DFT results

* gaseous Mg(OAc)2⁺, doublet, rearranged, cation of: bis(acetato)magnesium: ωB97X-D3(BJ) Hirshfeld charge of the magnesium atom 0.86 e, unpaired spin population on magnesium from Hirshfeld analysis 0.00
* gaseous Mg(OAc), name: (acetato)magnesium: ωB97X-D3(BJ) Hirshfeld charge of the magnesium atom 0.38 e, Hirshfeld charge on the acetato ligand -0.38 e, unpaired spin population on magnesium from Hirshfeld analysis 0.93, Hirshfeld spin population on the acetato ligand 0.07
* gaseous Mg(OMe), name: methoxomagnesium: ωB97X-D3(BJ) Hirshfeld charge of the magnesium atom 0.42 e, sum of Hirshfeld atomic charges over the OCH3 ligand -0.42 e, unpaired spin population on magnesium from Hirshfeld analysis 0.97, integrated spin density on the MeO moiety (Hirshfeld partitioning) 0.03
* gaseous MgHEt⁺, doublet, cation of: ethylhydridomagnesium: ωB97X-D3(BJ) Hirshfeld charge of the magnesium atom 0.80 e, Hirshfeld charge of the monatomic H ligand on the Mg center -0.15 e, Hirshfeld charge of the ethyl ligand 0.35 e, unpaired spin population on magnesium from Hirshfeld analysis 0.11, Hirshfeld spin density on the terminal H of the central Mg atom 0.06, ethyl group Hirshfeld spin population 0.83
* gaseous Mg(NEtMe)(OH)⁺, doublet, cation of: (ethylmethylamido)(hydroxo)magnesium: ωB97X-D3(BJ) Hirshfeld charge of the magnesium atom 0.80 e, Hirshfeld group charge of the methylethylamido (NMeEt) ligand 0.55 e, OH group charge (Hirshfeld) -0.35 e, unpaired spin population on magnesium from Hirshfeld analysis 0.03, Hirshfeld spin on the ethylmethylamide ligand 0.97, Hirshfeld spin population on the hydroxo ligand 0.00
* gaseous Mg(NMe2)(OH), name: (dimethylamido)(hydroxo)magnesium: ωB97X-D3(BJ) Hirshfeld charge of the magnesium atom 0.75 e, Hirshfeld charge of the dimethylamido group -0.36 e, OH group charge (Hirshfeld) -0.39 e
* gaseous MgH(tBu)⁻, doublet, anion of: (tert-butyl)hydridomagnesium: ωB97X-D3(BJ) Hirshfeld charge of the magnesium atom -0.10 e, Hirshfeld charge of the monatomic H ligand on the Mg center -0.32 e, Hirshfeld charge of the tBu ligand -0.58 e, unpaired spin population on magnesium from Hirshfeld analysis 0.81, Hirshfeld spin density on the terminal H of the central Mg atom 0.05, Hirshfeld spin population on the tert-butyl ligand 0.14
* gaseous MgHEt⁻, doublet, anion of: ethylhydridomagnesium: ωB97X-D3(BJ) (remark: the ion is at best metastable) Hirshfeld charge of the magnesium atom -0.15 e, Hirshfeld charge of the monatomic H ligand on the Mg center -0.32 e, Hirshfeld charge of the ethyl ligand -0.53 e, unpaired spin population on magnesium from Hirshfeld analysis 0.83, Hirshfeld spin density on the terminal H of the central Mg atom 0.05, ethyl group Hirshfeld spin population 0.12
* gaseous Mg(SH), name: (sulfanyl)magnesium: ωB97X-D3(BJ) Hirshfeld charge of the magnesium atom 0.34 e, SH group Hirshfeld charge -0.34 e, unpaired spin population on magnesium from Hirshfeld analysis 0.89, Hirshfeld spin population on the sulfanyl ligand 0.11
* gaseous MgH(vinyl), name: hydrido(vinyl)magnesium: ωB97X-D3(BJ) Hirshfeld charge of the magnesium atom 0.60 e, Hirshfeld charge of the monatomic H ligand on the Mg center -0.25 e, vinyl ligand charge (Hirshfeld) -0.35 e
* gaseous Mg(NH2)2⁺, doublet, cation of: diamidomagnesium: ωB97X-D3(BJ) Hirshfeld charge of the magnesium atom 0.91 e, lowest Hirshfeld group charge among the amido ligands -0.25 e, most positive Hirshfeld partial charge on a single amido (NH₂) ligand 0.34 e, unpaired spin population on magnesium from Hirshfeld analysis 0.03, algebraically smallest sum of Hirshfeld atomic spin populations over one amido ligand 0.02, highest Hirshfeld spin population ρ_spin on a single NH₂ ligand 0.95
* gaseous Mg(CF3)Cl⁻, doublet, anion of: chloro(trifluoromethyl)magnesium: ωB97X-D3(BJ) Hirshfeld charge of the magnesium atom 0.07 e, trifluoromethyl group charge (Hirshfeld) -0.57 e, Hirshfeld charge of the chlorine atom -0.49 e, unpaired spin population on magnesium from Hirshfeld analysis 0.86, Hirshfeld spin population on the CF3 ligand 0.09, unpaired spin population on chlorine from Hirshfeld analysis 0.05
* gaseous Mg(allyl)2, name: bis(allyl)magnesium: ωB97X-D3(BJ) Hirshfeld charge of the magnesium atom 0.50 e, Hirshfeld charge on each allyl ligand -0.25 e